beta-Si3N4 (P63/m), C on Si's site, charge -2, C relaxed off the site / r2SCAN meta-GGA / minimum principal value of the onsite force-constant tensor Φii of the carbon atom: 21.3 eV/Å² / middle eigenvalue of the on-site force-constant matrix of C: 23.6 eV/Å² / on-site IFC of C (stiffest axis): 31.6 eV/Å²
MgO (Fm-3m), C on O's site, charge +4, C relaxed off the site, like an interstitial beside a vacancy / HSE06 hybrid DFT / minimum principal value of the onsite force-constant tensor Φii of the carbon atom: 27.7 eV/Å² / middle eigenvalue of the on-site force-constant matrix of C: 27.7 eV/Å² / on-site IFC of C (stiffest axis): 33.7 eV/Å²